Calculated properties

DFT-r2SCAN predicts that GaSi64 (P-43m, #215) has an average Ga Bader charge of 0.29 e and an average Si Bader charge of 0.00 e. r2SCAN+rVV10 predicts that CaBi2O4 (C2/m, #12) has an electron effective mass of 0.51 m0. DFT-r2SCAN predicts that dicalcium aluminate (Fmmm, #69) has a shear modulus of elasticity of 76.3 GPa, an E-modulus of 195 GPa, a ν of 0.28, a ρ of 3.47 g/cc, a bulk modulus −V(∂P/∂V) of 144 GPa and a universal elastic anisotropy index of 0.61. Experimentally, Ca2Al2O5 (orthorhombic, Ima2) has a density of 3480 kg/m³ (prepared at 2500 MPa, X-ray density). r2SCAN+rVV10 gives orthorhombic BiSbSe3 (Pnma) an electron effective mass along a of 0.30 m0, an electron mass parallel to the c-axis of 0.49 m0 and an electron effective mass along b of 0.67 m0. DFT-r2SCAN gives CaPd3Sn2 (Pnma) a calcium 3d density of states at the Fermi energy per eV per calcium atom of 0.30, a palladium 4d density of states at the Fermi energy per eV per palladium atom of 0.24, a tin 5s density of states at the Fermi energy per eV per tin atom of 0.095 and a tin 5p density of states at the Fermi energy per eV per tin atom of 0.47. DFT-r2SCAN predicts that Sr2Ni4InSn3 (P-4m2, #115) has a density of states at the Fermi level of 0.64 per eV per atom. r2SCAN+rVV10 gives triclinic boric acid an elastic tensor component C44 of 17.9 GPa, an elastic tensor component C55 of 5.9 GPa, an elastic tensor component C66 of 8.4 GPa, an elastic tensor component C14 of 1.8 GPa, an elastic tensor component C15 of 1.0 GPa and an elastic tensor component C16 of 0.5 GPa. r2SCAN+rVV10 predicts that C5H7Cl2NO2 (P2_1/c, #14) has a ΔH_f of -0.47 eV/atom. r2SCAN+U+rVV10 predicts that KFe2Br8 (C2/m, #12) has a valence band DOS mass of 5.0 m0, an effective density of states for holes at T = 300 K of 2.8e+20 cm⁻³ and an E(VB) − E(VB−1) in the spin channel of the valence-band maximum of 0.02 eV. DFT-r2SCAN gives Ca4Pd3Si (Pmm2, #25) an average Ca Bader charge of 1.36 e, an average Pd Bader charge of -1.50 e and an average Si Bader charge of -0.93 e. DFT-r2SCAN predicts that LaCoAl6 (P4/mmm, #123) has a density of states at the Fermi level of 0.39 per eV per atom. DFT-HSE06 predicts that C16H17ClO (P-1, #2) has a calculated direct gap E_g^dir of 4.16 eV and a bandgap calculated with spin–orbit coupling (SOC) of 4.07 eV. DFT-r2SCAN predicts that SrSn(PO4)2 (P-3, #147) has an electron occupation of the 5s subshell per tin atom of 0.6, an occupied Sn 5s band center relative to the valence band maximum of -8.32 eV, an electron occupation of the 5p subshell per tin atom of 0.9, an occupied Sn 5p band center relative to the valence band maximum of -5.88 eV, an electron occupation of the 3p subshell per phosphorus atom of 1.1 and an occupied P 3p band center relative to the valence band maximum of -4.96 eV. r2SCAN+rVV10 gives YSbTe (Pnma, #62) an elastic tensor component C11 of 112 GPa, an elastic tensor component C12 of 51.1 GPa, an elastic tensor component C13 of 38.1 GPa, an elastic tensor component C22 of 113 GPa, an elastic tensor component C23 of 36.8 GPa and an elastic tensor component C33 of 108 GPa. r2SCAN with spin–orbit coupling gives CaSc2TiO6 (R3, #146) a VB spin splitting of 0.00 meV and a SOC-induced conduction-band spin splitting of 12 meV. DFT-r2SCAN gives YSc2Cu (Cmcm) a log-log slope of magnetic moment versus volume of -0.03 and a bulk modulus −V(∂P/∂V) of 61.3 GPa. DFT-r2SCAN gives SrCa2Cu (Cmcm, #63) an unscreened free-electron (Drude) plasma energy of 3.46 eV, a smallest eigenvalue of the unscreened plasma frequency tensor of 2.93 eV, a ħω of the lowest plasmon of 5.51 eV, a plasmonic figure of merit −ε′/ε″ at 633 nm of 1.6, an absorptance averaged over the solar spectrum in the opaque limit of 28 % and a visible light transmittance of a 10 nm film of 59 %. DFT-r2SCAN gives Sr2Rh2ZnGa (Ibam, #72) a density of states at the Fermi level of 0.35 per eV per atom. DFT-r2SCAN predicts that LiAc2InS5 (Cmc2_1, #36) has an average Bader volume of Li of 3.9 Å3, an average Bader volume of In of 16.6 Å3, an average Bader volume of Ac of 23.8 Å3 and an average Bader volume of S of 29.1 Å3. r2SCAN+rVV10 predicts that Tl5NbS4Cl2 (Amm2, #38) has a magnitude of C_Q(Cl) of 5.55 MHz and a highest NQR transition frequency for Cl of 2.84 MHz. r2SCAN+rVV10 predicts that C3H18ClLaNO13P3 (Cc, #9) has a Pugh ratio (K/G) of 1.89, a v_l of 4.64 km s⁻¹, a v_t of 2.58 km s⁻¹, a Debye-averaged speed of sound of 2.87 km s⁻¹, a Debye temperature of 404 K and a lower limit of lattice thermal conductivity of 1.2 W/(m K). r2SCAN+rVV10 predicts that C13H13NO3 (P-1) has an electron occupation of the 2p subshell per carbon atom of 2.7, an occupied C 2p band center relative to the valence band maximum of -4.92 eV, an electron occupation of the 1s subshell per hydrogen atom of 0.7, an occupied H 1s band center relative to the valence band maximum of -5.39 eV, an electron occupation of the 2p subshell per oxygen atom of 4.5 and an occupied O 2p band center relative to the valence band maximum of -3.81 eV. DFT-r2SCAN gives the 237Np Mössbauer parameters of Rb2Tl3NpO6 (C2/m, #12) a Np Mössbauer isomer shift with respect to NpAl2 of -81 mm/s, an e²qQ for Np of -68.55 mm/s, an EFG V_zz (Np) of -35.0 ×10²¹ V/m² and an asymmetry parameter η of the Np EFG tensor of 0.17. r2SCAN shifted to the HSE06 gap predicts that SrNbSbO6 (P-31c, #163) has a n_o(589 nm) of 2.01 and an index of refraction along c at a wavelength of 589 nm of 1.88. r2SCAN with spin–orbit coupling gives ordered CsI0.25Br0.75 (Cmmm, #65) a r2SCAN band gap with spin-orbit coupling of 4.39 eV. DFT-r2SCAN predicts that SrAg3In2 (P63/mmc) has a reflectance dip wavelength of 480 nm and a reflectance at the dip of 59 %. r2SCAN shifted to the HSE06 gap gives LiAgS4O14 (P-1, #2) a calculated absorption edge offset above E_g of 0.01 eV, a direct optical absorption onset E_onset at 10 μm⁻¹ of 2.38 eV, an α_dir(589 nm) of 0.00 per μm and a theoretical maximum power conversion efficiency of a 0.5 μm thick solar cell from direct absorption of 15.2 %. DFT-r2SCAN gives Sc2CuZn2 (C2/m, #12) a reflectivity (450 nm) of 46 %, a reflectivity (550 nm) of 52 %, a reflectivity (633 nm) of 60 % and a reflectivity (650 nm) of 62 %. DFT-r2SCAN gives MgHf6Zr (Amm2, #38) an EFG V_zz (Mg) of 0.61 ×10²¹ V/m², an asymmetry parameter η of the Mg EFG tensor of 0.03, a magnitude of C_Q(Mg) of 2.91 MHz, a highest NQR transition frequency for Mg of 0.874 MHz, an EFG V_zz (Zr) of 5.47 ×10²¹ V/m² and an asymmetry parameter η of the Zr EFG tensor of 0.32. r2SCAN+rVV10 gives Ca2In3Bi3 (Pmmm, #47) a nearest-neighbour In–In distance of 3.25 Å, a shortest Ca–Bi bond length of 3.32 Å and a shortest In–Bi bond length of 3.40 Å. DFT-r2SCAN gives FeP3 (P-1, #2) an elastic tensor component C45 of 5.8 GPa, an elastic tensor component C46 of -5.0 GPa and an elastic tensor component C56 of -0.8 GPa. DFT-r2SCAN gives W3MoSe4S4 (P-6m2, #187) a r2SCAN band gap before spin-orbit correction of 0.55 eV.